Calculated properties

Compound & Case & Functional & Remark & Result \\
\hline
bare m-WO3(001) surface & ordered monolayer of the carboxylic acid C7H5F9O2 (R-COOH → RCOO* + H*, R = 1H,1H,2H,2H-perfluorohexyl, H* on a surface anion), Γ = 1.84 molecules nm⁻², 1/cell & rev-vdW-DF2 & this kind of calculation missed its lab check; such changes were mostly too negative; protons moved, so the layer isn't quite the equation's product & Φ_coated − Φ_uncoated (step in E_vac at zero band bending) -1.06 eV \\
unmodified tungsten (110) & ordered monolayer of the phosphonic acid C11H23O3P (R-PO(OH)2 → RPO3H* + ½ H2, R = undec-10-enyl), Γ = 4.04 molecules nm⁻², 2/cell & BEEF-vdW on rev-vdW-DF2 geometries & this kind of calculation missed its lab check; such changes were mostly too negative & change in work function after coating (Δφ) -2.53 eV \\
bare (110) surface of RuAl & ordered monolayer of the alkyne C12H5F17 (R-C≡CH → RCC* + ½ H2, R = 1H,1H,2H,2H-perfluorodecyl), Γ = 2.28 molecules nm⁻², 2/cell & rev-vdW-DF2 & this kind of calculation missed its lab check; r2SCAN+rVV10's magnetism here may be an artefact; such changes were mostly too negative & change in work function after coating (Δφ) -0.04 eV \\
unmodified cobalt (0001) & ordered monolayer of the alcohol C10H5F17O (R-OH → RO* + ½ H2, R = 1H,1H,2H,2H-perfluorodecyl), Γ = 3.17 molecules nm⁻², 1/cell & optB88-vdW on rev-vdW-DF2 geometries & this kind of calculation missed its lab check; such changes were mostly too negative; noisy by about 0.05 eV & change in work function after coating (Δφ) -0.58 eV \\
bare (10-10) surface of GaN & ordered monolayer of the thiol C6H5F9S (R-SH → RS* + H*, R = 1H,1H,2H,2H-perfluorohexyl, H* on a surface anion), Γ = 3.04 molecules nm⁻², 1/cell & optB88-vdW on rev-vdW-DF2 geometries & this kind of calculation missed its lab check; such changes were mostly too negative & Φ_coated − Φ_uncoated (step in E_vac at zero band bending) 0.88 eV \\
clean β-Ga2O3(010) slab & ordered monolayer of the amine C10H6F17N (R-NH2 → RNH2*, R = 1H,1H,2H,2H-perfluorodecyl), Γ = 1.46 molecules nm⁻², 1/cell & r2SCAN+rVV10 on rev-vdW-DF2 geometries & this kind of calculation missed its lab check; such changes were mostly too negative & Φ_coated − Φ_uncoated (step in E_vac at zero band bending) -0.63 eV \\
bare (10-10) surface of AlN & ordered monolayer of the thiol C11H25NS (R-SH → RS* + H*, R = 11-aminoundecyl, H* on a surface anion), Γ = 2.59 molecules nm⁻², 2/cell & optB88-vdW on rev-vdW-DF2 geometries & this kind of calculation missed its lab check; such changes were mostly too negative & Φ_coated − Φ_uncoated (step in E_vac at zero band bending) -1.43 eV \\
hydroxylated α-Al2O3(0001), with 15.3 bridging OH per nm² & ordered monolayer of the aminosilane C10H12F5NSi (O-H* + R-SiMe2(NMe2) → O-SiMe2R* + HNMe2, R = pentafluorophenyl), 2.56 molecules per nm², 2 per cell & BEEF-vdW on rev-vdW-DF2 geometries & this kind of calculation missed its lab check; such changes were mostly too negative & Φ_coated − Φ_uncoated (step in E_vac at zero band bending) 1.55 eV \\
clean θ-TaN(0001) slab terminated in Ta & ordered monolayer of the thiol C12H26S (R-SH → RS* + ½ H2, R = dodecyl), Γ = 4.48 molecules nm⁻², 1/cell & rev-vdW-DF2 & this kind of calculation missed its lab check; such changes were mostly too negative & change in work function after coating (Δφ) -1.98 eV \\
4H-SiC(0001), with one OH on each top Si atom & ordered monolayer of the silanetriol C12H12O3Si (O-H* + R-Si(OH)3 → O-Si(OH)2R* + H2O, R = biphenyl-4-yl), Γ = 4.07 molecules nm⁻², 2/cell & r2SCAN+rVV10 on rev-vdW-DF2 geometries & this kind of calculation missed its lab check; on the hexagonally stacked one of this polytype's two terraces; such changes were mostly too negative; the silanes aren't cross-linked; the uncoated slab has two close forms, which differ in work function & Φ_coated − Φ_uncoated (step in E_vac at zero band bending) -0.88 eV \\
unmodified silver (111) & ordered monolayer of the thiol C6HF5S (R-SH → RS* + ½ H2, R = pentafluorophenyl), Γ = 2.78 molecules nm⁻², 1/cell & BEEF-vdW on rev-vdW-DF2 geometries & this kind of calculation missed its lab check; without the metal adatoms that real thiolates bind; such changes were mostly too negative & change in work function after coating (Δφ) 0.92 eV \\
bare (110) surface of NiAl & ordered monolayer of the thiol C18H38S (R-SH → RS* + ½ H2, R = octadecyl), Γ = 3.46 molecules nm⁻², 2/cell & BEEF-vdW on rev-vdW-DF2 geometries & this kind of calculation missed its lab check; such changes were mostly too negative & change in work function after coating (Δφ) -1.22 eV \\